Computed values

Formula & Case & Method & Remark & Result \\
\hline
porous organosilicate glass (SiCOH) with a CH3:Si ratio of 2:3 (Si27C18O45H54 model) & one CO molecule, at the bottleneck in one periodic cell, closest contact 2.95 Å between C of the gas and H of the glass, opening centred 3.24 Å from the nearest atom of the undisturbed structure & r2SCAN on r2SCAN+rVV10 geometries & not checked against measurements; the glass is a bond-switching model; what the saddle joins is unconfirmed; a lower path may be missing; the top is approximate, as no saddle converged & barrier to permeation (highest point of the easiest path through the glass, relative to the free gas) -0.04 eV; barrier to diffusion (highest point of the easiest path through the glass, relative to the lowest site) 0.05 eV \\
amorphous organosilicate dielectric (SiCOH) averaging 0.33 methyl groups per silicon atom (simulated as Si30C10O55H30) & one N2 molecule, at the bottleneck in one periodic cell, closest contact 2.44 Å between N of the gas and H of the glass, opening centred 2.17 Å from the nearest atom of the undisturbed structure & r2SCAN+rVV10 & not checked against measurements; the glass is a bond-switching model; what the saddle joins is unconfirmed; the barrier is only a lower bound for its path & barrier to permeation (highest point of the easiest path through the glass, relative to the free gas) 0.40 eV; barrier to diffusion (highest point of the easiest path through the glass, relative to the lowest site) 0.66 eV; zero-point correction to the barrier to permeation 0.04 eV \\
densified amorphous SiO2 network & one CO molecule & r2SCAN+rVV10 & not checked against measurements; the glass is a bond-switching model & barrier to permeation (highest point of the easiest path through the glass, relative to the free gas, median over 5 cells) 1.84 eV; barrier to permeation with zero-point energy (highest point of the easiest path through the glass, relative to the free gas, median over 5 cells) 1.91 eV; barrier to diffusion (highest point of the easiest path through the glass, relative to the lowest site, median over 5 cells) 1.93 eV; barrier to diffusion with zero-point energy (highest point of the easiest path through the glass, relative to the lowest site, median over 5 cells) 1.96 eV \\
amorphous BN with sp² bonding & one NH3 molecule, in the ring of 6 B and 6 N forming one cell's limiting constriction, whose centre lies 1.88 Å from the nearest atom of the undistorted network, shortest contact 1.82 Å for H···N & r2SCAN+rVV10 & not checked against measurements; the glass is a bond-switching model; for the intact gas, which may also react with the glass; a lower path may be missing & barrier to permeation (highest point of the easiest path through the glass, relative to the free gas) 3.12 eV; barrier to diffusion (highest point of the easiest path through the glass, relative to the lowest site) 4.68 eV; zero-point correction to the barrier to permeation 0.18 eV \\
FSG (SiOF) with 7 at.% F (modeled as Si36F8O68) & one NO molecule, single-cell bottleneck, ring: 7 Si + 7 O, centre to nearest atom of unperturbed glass: 2.09 Å, shortest contact: O–O 2.61 Å & rev-vdW-DF2 on r2SCAN+rVV10 geometries & not checked against measurements; the glass is a bond-switching model; the search can miss sites where the gas takes an electron or reacts & barrier to permeation (highest point of the easiest path through the glass, relative to the free gas) 0.50 eV; barrier to diffusion (highest point of the easiest path through the glass, relative to the lowest site) 0.74 eV \\
B- and P-doped silica glass with B:P:Si = 3:2:14 (simulated as Si28B6P4O75) & one CO molecule & rev-vdW-DF2 on r2SCAN+rVV10 geometries & not checked against measurements; the glass is a bond-switching model; in some cells what the saddle joins is unconfirmed, or the top is approximate, as no saddle converged & barrier to permeation (highest point of the easiest path through the glass, relative to the free gas, median over 5 cells) 0.82 eV; barrier to diffusion (highest point of the easiest path through the glass, relative to the lowest site, median over 5 cells) 1.04 eV \\
amorphous Si42C10O64 cell representing H-free SiOC with 9 at.% C & one Ne atom & r2SCAN on r2SCAN+rVV10 geometries & not checked against measurements; the glass is a bond-switching model; in some cells the top is approximate, as no saddle converged & barrier to permeation (highest point of the easiest path through the glass, relative to the free gas, median over 5 cells) 0.25 eV; barrier to diffusion (highest point of the easiest path through the glass, relative to the lowest site, median over 5 cells) 0.31 eV \\
a-C:H with 36 at.% H (modeled as C96H54) & one Kr atom, at the diffusion bottleneck of one model cell, within a ring of 17 carbon atoms, centred 1.51 Å from the nearest atom of the undistorted glass, with a closest contact of 2.21 Å between Kr and H & r2SCAN on r2SCAN+rVV10 geometries & not checked against measurements; the glass is a bond-switching model & barrier to permeation (highest point of the easiest path through the glass, relative to the free gas) 3.50 eV; barrier to diffusion (highest point of the easiest path through the glass, relative to the lowest site) 3.07 eV \\